B2GP-PLYP-D3(BJ)//ωB97X-D3(BJ) run on gas-phase dissociative ionization e⁻ + InH2(NHtBu) → InH2⁺ + NHtBu + 2 e⁻ (remark: not checked against measurements) finished: thermochemical threshold energy at 0 K = 9.74 eV
CCSD(T)//ωB97X-D3(BJ) run on e + AlCl(OSiH3) → Cl + Al(OSiH3)+ + 2e (dissociative ionization, gas phase) (remark: not checked against measurements) finished: thermochemical threshold energy at 0 K = 11.84 eV
r²SCAN-D4//ωB97X-D3(BJ) run on gas-phase dissociative electron attachment e⁻ + AuMe(PF3) → AuMe + PF3⁻ (remark: not checked against measurements) finished: thermochemical threshold energy at 0 K = 1.78 eV
PBE0-D3(BJ)//ωB97X-D3(BJ) run on reaction SiFBrI2(g) + e⁻ → SiFI2⁺(g) + Br⁻(g) + e⁻ (remark: not checked against measurements) finished: thermochemical threshold energy at 0 K = 8.10 eV
r²SCAN-D4//ωB97X-D3(BJ) run on gas-phase dissociative electron attachment e⁻ + AuMe(CNMe) → AuMe⁻ + CNMe, CNMe: methyl isocyanide (remark: not checked against measurements) finished: thermochemical threshold energy at 0 K = 1.32 eV
CCSD(T)//ωB97X-D3(BJ) run on neutral loss of CO on electron ionization of gaseous IrF(CO) (products: IrF⁺ + CO + 2 e⁻) (remark: not checked against measurements) finished: thermochemical threshold energy at 0 K = 12.14 eV
r²SCAN-D4//ωB97X-D3(BJ) run on gas-phase dissociative electron attachment e⁻ + Mo(NtBu)2Me → Mo(NtBu)Me + NtBu⁻ (remark: not checked against measurements; the double hybrid and the other functionals disagree) finished: thermochemical threshold energy at 0 K = 4.45 eV
ωB97M-V//ωB97X-D3(BJ) run on gas-phase dissociative ionization e⁻ + tBuCl → tBu⁺ + Cl + 2 e⁻, parent molecule: tert-butyl chloride finished: thermochemical threshold energy at 0 K = 10.22 eV